Compound  Case  Theory  Remark  ¹⁷O QCC (C_Q) [MHz]
low-density a-InGaZnO4 (ρ = 4.75 g/cm³)  O atom (bonded to 3 In and 1 Zn; 3.35 Å from the defect) at an O vacancy (charge +2; the missing O was bonded to 3 In; nearest metals In at 2.2 Å, In at 2.3 Å, In at 2.6 Å, Ga at 3.3 Å and Zn at 3.7 Å)  LAK on r2SCAN geometries  such values missed their lab check; a learned potential made the glass; includes a lasting rearrangement of the glass  2.13